Computed values

| Crystal | System | Method | Remark | Electric quadrupole coupling constant C_Q of the O-17 nucleus [MHz] |
|---|---|---|---|---|
| amorphous InGaZnO4 (cooled at 270 K/ps) | O atom (bonded to 1 In, 1 Ga and 2 Zn; 3.94 Å from the defect) at interstitial H (charge +1; as a hydroxyl; nearest metals Zn at 2.3 Å, Zn at 2.4 Å, Ga at 2.5 Å, Ga at 2.8 Å and In at 3.2 Å) | LAK on r2SCAN geometries | such values missed their lab check; a learned potential made the glass | 3.46 |